| crystal | case | method | remark | core-level Al 2p3/2 binding-energy shift (relative to the substrate's own line) [eV] |
|---|---|---|---|---|
| hydroxyl-terminated α-Al₂O₃(0001) at a bridging OH coverage of 15.3 nm⁻² | Al atom (in C4H10AlO3; bonded to 2 C and O, and to 2 O of the surface) of the adsorbed product of the step O-AlEt2* + O3 → O-AlEt(CH2CH2-OOOH)* (earlier: AlEt3 monomer binds at O-H and loses Et as C2H6), areal coverage of 0.73 per square nanometer | HSE06 ΔSCF on r2SCAN+rVV10 geometries | its lab check passed, but had no case like this; the product may have lower forms | -0.26 |
| AlN(0001), with three F for every four top Al atoms | surface Al atom (bonded to 3 N, and to N of the adsorbate; 1.9 Å below the adsorbate-free surface's top heavy atom) beside intact adsorbed aniline, coverage 1.00 per nm² | PBEsol ΔSCF on r2SCAN+rVV10 geometries | its lab check passed, but had no case like this; the slab has an unscreened polarization field; the slab's own field lowers the top's lines by roughly 0.55 eV against the substrate's; a bond of the surface opens | 0.04 |